{"compound": "aluminum hafnium oxynitride glass (Hf/(Al+Hf) = 0.46, N/(N+O) = 0.05)", "method": "r2SCAN+rVV10", "remark": "a learned potential made the glass", "specific mass [g/cm³]": 6.54}